When LiB3S5 [P1, No. 1] is calculated with r2SCAN, the formation energy is -0.67 eV per atom.